DFT results

Formula & Case & Method & Remark & Energy of desorption [eV] \\
\hline
otherwise clean 2×2 reconstruction of the GaAs(111)A face & reaction C2H5* → C2H5(g) (desorption of a radical) at a surface Ga atom, a neighbouring As bears nothing, 1.66 nm² cell & rev-vdW-DF2//r2SCAN+rVV10 & not checked against measurements & 1.51 \\
otherwise clean InAs(111)B-2×2 & reaction C2H5* → C2H5(g) (desorption of a radical) at a surface As adatom, a neighbouring As bears nothing, 1.92 nm² cell & RPBE//r2SCAN+rVV10 & not checked against measurements & 0.54 \\